Simulation summary

## underdense amorphous InGaZnO4 of density 4.75 g/cm³, Zn atom (bonded to 4 O; 3.67 Å from the defect) at an O vacancy (charge 0; the missing O was bonded to 1 In, 2 Ga and 1 Zn; nearest metals Ga at 1.6 Å, In at 2.1 Å, Ga at 2.2 Å, Zn at 2.5 Å and Ga at 2.9 Å)
r2SCAN meta-GGA results
remark: not checked against measurements; a learned potential made the glass; with the core hole its sign may differ
initial-state Zn 1s binding energy relative to the average for zinc in the defect-free film: -0.38 eV
initial-state zinc 1s core-electron binding energy minus that of the same atom without the defect: -0.20 eV